## HP3-SiS2, neutral missing S atom (v_{S}), 24-atom cell
PBEsol0 results
calculated maximum gap around the Fermi energy: 4.491 eV
calculated electronic gap between occupied and empty levels: 4.491 eV

## Ge8S2Se3Te3 in Pm, Bi substituting for Ge (site 4 of 8), 6.25% Bi
rVV10 results
calculated maximum gap around the Fermi energy: 0.413 eV
calculated electronic gap between occupied and empty levels: 0.000 eV

## Mo4S7Se in P3m1, As substituting for S (site 3 of 7), 14.3% As
LDA results
calculated maximum gap around the Fermi energy: 0.431 eV
calculated electronic gap between occupied and empty levels: 0.000 eV

## AlGaScN3 in P3m1, trigonal, Cd substitutional on Ga (Cd_{Ga}) (site 2 of 2), 1 in 6
B3LYP results
calculated maximum gap around the Fermi energy: 3.129 eV
calculated electronic gap between occupied and empty levels: 0.000 eV

## ordered In0.5Al0.5N in Pmn21, orthorhombic
GGA-PBE results
calculated maximum gap around the Fermi energy: 0.984 eV
calculated electronic gap between occupied and empty levels: 0.984 eV
experimental value: In0.5Al0.5N (alloy, wurtzite, P63mc): optical gap = 2.56 eV (film, sputtered on sapphire, degenerate n-type 10^20-10^21 cm-3, Burstein-Moss shifted)

## SiC in Cm, monoclinic, Al substitutional on Si (Al_{Si}) (site 6 of 6), 1 in 12
PBEsol+D3 results
calculated maximum gap around the Fermi energy: 0.326 eV
calculated electronic gap between occupied and empty levels: 0.000 eV
experimental value: undoped SiC (6H, P63mc): band gap = 3.05 eV (approximate)

## Zr2HfS6, freestanding sheet
GGA-PBEsol results
calculated maximum gap around the Fermi energy: 1.026 eV
calculated electronic gap between occupied and empty levels: 1.026 eV

## ordered W0.5Mo0.5S1.5Se0.5 in P3m1, trigonal, neutral Se-on-S antisite defect (Se_{S}) (site 2 of 3), 24-atom cell
HSE results
calculated maximum gap around the Fermi energy: 1.232 eV
calculated electronic gap between occupied and empty levels: 1.232 eV

## rock salt MgS in Fm-3m, cubic, neutral interstitial O (O_{i}), 32-atom cell
HSE06@PBE results
calculated maximum gap around the Fermi energy: 3.843 eV
calculated electronic gap between occupied and empty levels: 3.843 eV

## KZnP in P63/mmc, In substituting for Zn, under -1% of biaxial strain in the (0001) plane, 1 in 8
r²SCAN results
remark: doubtful: the moment doesn't fit the electron count, so bands are partly filled on this k-mesh
calculated maximum gap around the Fermi energy: 0.752 eV
calculated electronic gap between occupied and empty levels: 0.000 eV

## Cd2SSe in P3m1, Sb substituting for Cd (next to 3 S and 1 Se), 5.56% Sb
LDA results
calculated maximum gap around the Fermi energy: 0.964 eV
calculated electronic gap between occupied and empty levels: 0.000 eV

## MnZn2Te3 in Cm
PBE0 results
calculated maximum gap around the Fermi energy: 3.120 eV
calculated electronic gap between occupied and empty levels: 3.120 eV
maximum spin magnetic moment on a single atom: 4.442 μ_B

## K2Ga3 in I4/mmm, Hg substituting for Ga (4-fold site), 3.33% Hg
r2SCAN+D3(BJ) results
calculated maximum gap around the Fermi energy: 0.413 eV
calculated electronic gap between occupied and empty levels: 0.000 eV

## LiH in Fm-3m, cubic
HSE results
calculated maximum gap around the Fermi energy: 3.979 eV
calculated electronic gap between occupied and empty levels: 3.979 eV

## ordered WSe1.5Te0.5 in P3m1, trigonal, Mo substitutional on W (Mo_{W}) (next to 6 Se), 1 in 8
rev-vdW-DF2 results
calculated maximum gap around the Fermi energy: 0.803 eV
calculated electronic gap between occupied and empty levels: 0.803 eV

## ordered MoS1.5Se0.5, P substitutional on S (P_{S}) (site 2 of 3) in a sheet, 5.56% P
GGA-PBEsol results
calculated maximum gap around the Fermi energy: 1.649 eV
calculated electronic gap between occupied and empty levels: 0.000 eV